Simulation summary

Crystal & Case & Functional & Remark & Stable charge state at the VBM of amorphous InGaZnO$_{4}$ [e] & Most stable charge state when E$_{F}$ lies at the CBM of a-InGaZnO$_{4}$ [e] \\
\hline
an O vacancy with added N near the interface of amorphous Al2O3 on amorphous InGaZnO4 & 0.6 Å into the amorphous Al2O3 from interface 1 & HISS & one site in one model; shallow levels aren't counted; includes a wider rearrangement of the stack & 3 & -1 \\
Mg-for-Ga substitution near the interface of a-SiO$_{2}$ capping a-InGaZnO$_{4}$ (model 2) & 3.9 Å into the amorphous InGaZnO4 from interface 1 & r2SCAN & one site in one model; shallow levels aren't counted & 1 & -1 \\